Computed values

[rev-vdW-DF2 on r2SCAN+rVV10 geometries] organosilicate glass (SiCOH) in porous form (methyl:Si = 2:3, cell formula Si₂₇C₁₈O₄₅H₅₄), one CO2 molecule, at the minimum-energy site of one simulation cell, centre 2.71 Å from the closest atom of the guest-free glass, closest contact O···H = 2.76 Å (remark: not checked against measurements; the glass is a bond-switching model): incorporation energy relative to the isolated gas species (negative if bound) = -0.36 eV
[RPBE on rescaled r2SCAN geometries] AlNi (#221), H at an interstitial site (Hᵢ), most favorable position, H 2-fold coordinated by Ni, with respect to H in gaseous H₂ (remark: not checked against measurements): solution energy E_sol excluding zero-point energy = 0.83 eV, impurity solution energy after r2SCAN zero-point correction = 0.89 eV
[r²SCAN] Mo₃Si (#223), bound O–vacancy pair, with the vacancy on the Mo site,, O coordination: 1 Si + 2 Mo, incl. E_f of the Mo vacancy, μ_O from O₂(g), μ_Mo from elemental Mo (remark: not checked against measurements): solution energy E_sol excluding zero-point energy = 0.71 eV, ZPE-corrected solution energy = 0.73 eV
[r²SCAN] interstitial Ca in amorphous AlN, defect charge 0, energetically preferred site of each cell, arithmetic mean over cells (remark: not checked against measurements; a learned potential made the glass): solution energy with respect to elemental bulk Ca = 0.33 eV, dissolution energy with respect to a free Ca atom = -1.78 eV
[r²SCAN] Ta₄N₅ (#87), Co dopant on a N site (Co(N)), lowest of the nonequivalent sites, elemental-reference or zero-vacancy-energy bounds for the rich limits, equilibrium with other compounds disregarded (remark: not checked against measurements): dissolution energy of Co from bulk Co (Ta-rich) = 1.34 eV, dissolution energy of Co from bulk Co (N-rich) = 2.91 eV
[r²SCAN] an extra Na atom in organosilicate glass (SiCOH) with two methyl groups to three Si, charge +1, Fermi level at mid-gap, mean over cells' lowest sites (remark: not checked against measurements; the glass is a bond-switching model): solution energy with respect to elemental bulk Na = -1.38 eV, dissolution energy with respect to a free Na atom = -2.46 eV
[r²SCAN] interstitial Ca in a-SiOₓ with stoichiometry parameter x = 1.5, q = +2 e, Fermi level in mid-gap, arithmetic mean over the global-minimum sites of the cells (remark: not checked against measurements; the glass is a bond-switching model; the glass settled further in some cells): solution energy with respect to elemental bulk Ca = -0.31 eV, dissolution energy with respect to a free Ca atom = -2.42 eV
[PBEsol on r2SCAN geometries] Mo₂N (#141), Al dopant on a N site (Al(N)), element-rich limits at μi = μi(pure element) or where a vacancy formation energy reaches zero, other compounds neglected (remark: not checked against measurements; the host's order may not be its lowest; the perfect host can distort, which makes this less sure): dissolution energy of Al from bulk Al (Mo-rich) = 5.36 eV, dissolution energy of Al from bulk Al (N-rich) = 5.95 eV
[PBE0-D3(BJ) on r2SCAN+rVV10 geometries] a-AlN, one He atom, at the minimum-energy site of one simulation cell, centre 2.47 Å from the closest atom of the guest-free glass, closest contact He···Al = 2.49 Å (remark: not checked against measurements; a learned potential made the glass): incorporation energy relative to the isolated gas species (negative if bound) = 0.22 eV
[RPBE on r2SCAN geometries] TiC (#225), Au at an interstitial site (Auᵢ) (remark: not checked against measurements; it pushes an atom of C off its site): Au defect formation energy (reference: elemental bulk Au) = 7.21 eV
[PBEsol on r2SCAN geometries] Ta₂N (#162), Li dopant on a Ta site (Li(Ta)) (remark: not checked against measurements): solution energy of Li relative to bulk Li and bulk Ta = 1.04 eV
[rev-vdW-DF2 on r2SCAN+rVV10 geometries] amorphous SiO₂ with one OH group per six Si atoms (Si₃₆O₇₅H₆ model), one Ar atom, at the minimum-energy site of one simulation cell, centre 3.49 Å from the closest atom of the guest-free glass, closest contact Ar···O = 3.49 Å (remark: not checked against measurements; the glass is a bond-switching model): incorporation energy relative to the isolated gas species (negative if bound) = -0.26 eV
[r²SCAN] an extra Cu atom in silicon-rich hydrogenated amorphous silicon nitride (SiN:H) with 13% H, charge +1, Fermi level at mid-gap, mean over cells' lowest sites (remark: not checked against measurements; the glass is a bond-switching model): solution energy with respect to elemental bulk Cu = 1.68 eV, dissolution energy with respect to a free Cu atom = -2.22 eV
[RPBE on r2SCAN geometries] WC (#187), Mg dopant on a W site (Mg(W)), element-rich limits at μi = μi(pure element) or where a vacancy formation energy reaches zero, other compounds neglected (remark: not checked against measurements; may not be converged with the cell's size): dissolution energy of Mg from bulk Mg (W-rich) = 3.94 eV, dissolution energy of Mg from bulk Mg (C-rich) = 3.54 eV
[r²SCAN] TiAlN2 (I41/amd), F trapped at a vacancy of Al, F next to 1 Al and 2 Ti and 4 N, one Ti atom moved from its own site to a site of Al, including the vacancy's formation, F taken from F2 gas, removed Al referred to the pure element (remark: not checked against measurements): solution energy E_sol excluding zero-point energy = 1.47 eV, ZPE-corrected solution energy = 1.52 eV
[PBEsol on r2SCAN geometries] an extra Li atom in amorphous Sc2O3, charge +1, Fermi level at mid-gap, mean over cells' lowest sites (remark: not checked against measurements; a learned potential made the glass): solution energy with respect to elemental bulk Li = -1.93 eV, dissolution energy with respect to a free Li atom = -3.61 eV